Calculated properties

## pristine wurtzite ZnO(10-10), reaction N2H4 → NHNH2* + H* (dissociative adsorption), 1.34 nm² supercell
HSE06-D3(BJ)//r2SCAN+rVV10 results
remark: r2SCAN+rVV10 missed its lab check on barriers; a lower path may exist
E_a from the adsorbed state: 0.69 eV
E_TS − E(separated reactants): -1.15 eV
reverse barrier: 0.48 eV